formula	symmetry	system	functional	remark	formation energy [eV]
La3ScPd12	P4/mmm	neutral La interstitial, 32-atom cell, from the pure elements	PBEsol	-	5.61
Pb3SnSe3Te	P4mm	neutral Pb vacancy (site 2 of 3), 32-atom cell, from the pure elements	r2SCAN+rVV10+SOC	doubtful: it includes the strain energy of another functional's geometry	1.41
Mg-Y compound Mg3Y2	P4/mmm, no. 123	neutral Y-site vacancy (8-fold site), 40-atom cell, Y-rich growth conditions	PBEsol	-	1.72
TaO2F	Imma, no. 74	neutral F-site vacancy, 32-atom supercell, elemental reference states	SevenNet-0 (machine-learned potential)	-	4.79
RbLiAg2Br4	I222	neutral Ag-on-Rb antisite, 32-atom cell, from the pure elements	PET-OMat-S+D3(BJ) (machine-learned potential)	-	3.90
Ba3YNb2O9 (barium yttrium niobium oxide)	P-3m1, no. 164	neutral native Nb interstitial, 30-atom supercell, elemental reference states	HSE06	doubtful: it includes the strain energy of another functional's geometry	6.19
La2Ni3AgSi4 (lanthanum nickel silver silicide)	P-4m2, no. 115	neutral native Ag interstitial, 30-atom supercell, elemental reference states	PET-OMat-S (machine-learned potential)	-	2.14
Pd-Ag-Zn compound Pd8AgZn2	C2/m, no. 12	neutral H interstitial, 33-atom supercell, elemental reference states	PBEsol	-	-0.26
Ba-Au-In compound BaAu4In6	P-6m2, no. 187	neutral H interstitial, 33-atom supercell, elemental reference states	r2SCAN+D3(BJ)-ATM+SOC	doubtful: it includes the strain energy of another functional's geometry	0.48
Rh2Sb	Pnma	neutral Sb vacancy, 24-atom cell, Rh-rich	HSE06	doubtful: it includes the strain energy of another functional's geometry	2.86
InGaAs2 (indium gallium arsenide)	Pmc21, no. 26	neutral As-site vacancy (site 2 of 2), 32-atom supercell, elemental reference states	MACE-MPA-0 (machine-learned potential)	-	2.16
V-Mo-Cr compound V2MoCr	Fm-3m, no. 225	neutral vanadium-site vacancy, 32-atom supercell, elemental reference states	r2SCAN	-	3.70
Ga2NAs	Pm, no. 6	neutral As antisite on the N site (site 2 of 3), 24-atom supercell, elemental reference states	PBEsol	-	-0.43
Nb5Ga2Sb	I4/mcm	neutral Nb vacancy (4-fold site), 32-atom cell, from the pure elements	r2SCAN	-	3.00
Sn8Ge2S9Se	P1, no. 1	neutral Sn antisite on the S site (site 5 of 9), 40-atom supercell, elemental reference states	LDA	doubtful: it includes the strain energy of another functional's geometry	2.09
Mg7TiH16	Fm-3m	neutral Mg vacancy (site 1 of 2), 24-atom cell, from the pure elements	PBEsol	-	1.73
SrTe2 (strontium telluride)	I4/mcm, no. 140	neutral Li interstitial, 48-atom cell, Te-rich growth conditions	rev-vdW-DF2	doubtful: it includes the strain energy of another functional's geometry	-0.53
YNi3AlB (yttrium nickel aluminum boride)	P6/mmm, no. 191	neutral Ni antisite on the B site, 36-atom supercell, elemental reference states	PBEsol	-	2.23
Mg-Au-Ag compound Mg3AuAg2	P-3m1, no. 164	neutral Mg-site vacancy (next to 7 Ag and 1 Au), 36-atom supercell, elemental reference states	HSE06	doubtful: it includes the strain energy of another functional's geometry	1.35
BaCaCu2Si2 (barium calcium copper silicide)	P-3m1, no. 164	neutral native Ca interstitial, 24-atom supercell, elemental reference states	HSE06	doubtful: it includes the strain energy of another functional's geometry	2.88
Ga2TeSe	-	neutral Ga-on-Te antisite in a sheet, 32-atom cell, from the pure elements	HSE06	-	2.56
SnGe6Si	Amm2, no. 38	neutral Si antisite on the Ge site (site 2 of 4), 32-atom supercell, elemental reference states	LDA	doubtful: it includes the strain energy of another functional's geometry	0.07
GeCr2VSe6	R3, no. 146	neutral vanadium-site vacancy, 40-atom supercell, elemental reference states	r2SCAN	-	2.77
La6SiGe2Se3	C2/m	neutral La vacancy (next to 1 Ge, 3 Se and 2 Si), 36-atom cell, from the pure elements	HSE06	doubtful: it includes the strain energy of another functional's geometry	5.83
Nb-Ni-Au compound Nb6NiAu	Pm-3, no. 200	neutral Au-site vacancy, 32-atom supercell, elemental reference states	r2SCAN	-	3.49
La3AuAl3Si2 (lanthanum gold aluminum silicide)	P31m, no. 157	neutral Al-site vacancy, 27-atom supercell, elemental reference states	PBEsol	-	0.98
Mg-Hf-Ni-Bi compound MgHfNi2Bi2	Fdd2, no. 43	neutral Hf-site vacancy, 24-atom supercell, elemental reference states	r2SCAN	-	2.33
BaAlGe (barium aluminum germanide)	P63/mmc, no. 194	neutral Ge antisite on the Al site, 48-atom supercell, elemental reference states	r2SCAN	-	-0.02
Sr-Rh-Ga compound SrRh4Ga6	P-6m2, no. 187	neutral Ga-site vacancy (5-fold site), 33-atom supercell, elemental reference states	HSE06	doubtful: it includes the strain energy of another functional's geometry	2.43
Y2Ru3PtSi4	P-4m2	neutral Si vacancy (next to 2 Pt, 2 Ru and 1 Si), 30-atom cell, from the pure elements	PET-MAD-S 1.6 (machine-learned potential)	-	3.06
Al4Ta2C5 (aluminum tantalum carbide)	C2/m, no. 12	neutral C-site vacancy (next to 4 Al), 33-atom supercell, elemental reference states	rev-vdW-DF2	doubtful: it includes the strain energy of another functional's geometry	1.32
In8P4As3Sb	P3m1, no. 156	neutral native In interstitial, 48-atom supercell, elemental reference states	OFR2	doubtful: it includes the strain energy of another functional's geometry	1.88